When a (110) film of IrPtGe4 (about 8 Å thick, with Pd for the outermost Ir) is calculated with HSEsol, the density of states within about 0.2 eV of the Fermi level is 0.327 states/eV per atom.